{"formula": "ring fragment cyclo[CH₂CH₂CH₂CHCH] on Al-terminated D0_23-ZrAl₃(110)", "xc": "r²SCAN+rVV10//rev-vdW-DF2", "remark": "the same calculation in rev-vdW-DF2 missed its lab check on binding energies", "adsorption free energy in the harmonic approximation at 200 °C and 10 Pa [eV]": 0.33, "adsorption free energy in the harmonic approximation at 300 °C and 10 Pa [eV]": 0.60, "adsorption free energy in the harmonic approximation at 400 °C and 10 Pa [eV]": 0.87}
{"formula": "CH2NH adsorbed on Al-terminated Ni2Al3(10-11)", "xc": "r²SCAN+rVV10//rev-vdW-DF2", "remark": "the same calculation in rev-vdW-DF2 missed its lab check on binding energies", "adsorption free energy in the harmonic approximation at 200 °C and 10 Pa [eV]": -1.46, "adsorption free energy in the harmonic approximation at 300 °C and 10 Pa [eV]": -1.18, "adsorption free energy in the harmonic approximation at 400 °C and 10 Pa [eV]": -0.91}
{"formula": "PF₃ adsorbed on RuAl(110) exposing both Al and Ru atoms", "xc": "RPBE//rev-vdW-DF2", "remark": "the same calculation in rev-vdW-DF2 missed its lab check on binding energies", "adsorption free energy in the harmonic approximation at 200 °C and 10 Pa [eV]": -0.23, "adsorption free energy in the harmonic approximation at 300 °C and 10 Pa [eV]": 0.02, "adsorption free energy in the harmonic approximation at 400 °C and 10 Pa [eV]": 0.26}